LAK on r2SCAN geometries gives an O atom (bonded to 2 Ga and 1 Zn; 3.23 Å from the defect) at an O vacancy (charge 0; the missing O was bonded to 1 Ga and 2 Zn; nearest metals Zn at 1.8 Å, Zn at 2.4 Å, Ga at 3.5 Å, Zn at 3.6 Å and Zn at 3.6 Å) in InGaZnO<sub>4</sub> in the amorphous phase (remark: such values missed their lab check; a learned potential made the glass; it may ionize in a larger cell; includes a lasting rearrangement of the glass) a C_Q(¹⁷O) of 4.50 MHz.

DFT (r2SCAN) predicts that an O atom (bonded to 4 In at 2.13 to 2.23 Å) in amorphous InGaZnO_x (In/Ga/Zn molar ratio 5/1/6) (defect-free, quenched sample 1) (remark: such values missed their lab check; a learned potential made the glass) has a C_Q(¹⁷O) of 2.14 MHz and an EFG asymmetry parameter η of 0.42.